DFT results

SrRhO6Br in P312, on the lattice of SrRhO6I by TPSS => calculated E_g 1.09 eV
monoclinic Rb3KCu2P2 in Pm by PBEsol => volume 27.6 Å³ per atom
trigonal V3NbAl2N2 in P3m1 by LDA => N(E) within ~0.2 eV of E_F 0.592 states/eV per atom
orthorhombic Pb5Sn2Te7 in Immm, Immm site ordering, fraction of unlike pairs = 48% by HSE06 => calculated E_g 0.80 eV
rhombohedral ScInSe2 in R-3m by SevenNet-0 (machine-learned potential) => formation enthalpy -1.20 eV/atom
K2PdS2 in Cmc21 by PET-OMat-S (machine-learned potential) => volume 25.6 Å³ per atom
cubic RhMgIn3 in Pm-3m by AM05 => N(E) within ~0.2 eV of E_F 0.482 states/eV per atom
tetragonal BaSrCa4P2Bi2 in P4mm, P4mm site ordering, fraction of unlike pairs = 100% by HSE06 => calculated E_g 1.58 eV
trigonal Hf3Ta2Se9Te in P3m1 by r2SCAN (remark: doubtful: it includes the strain energy of another functional's geometry) => formation enthalpy -1.22 eV/atom
orthorhombic MnCo2B4 in Immm, 90° spiral magnetic order by LDA => magnetic moment per atom 0.00 μ_B/atom
orthorhombic Ca2Pd2Zn in Immm, [010]–[100] shear strain: +5.4% by AM05 => N(E) within ~0.2 eV of E_F 0.412 states/eV per atom
rhombohedral NaCl3 (sodium trichloride) in R-3m, [1-100] axis strained uniaxially by -0.5% by PBEsol => m_e* 0.72 mₑ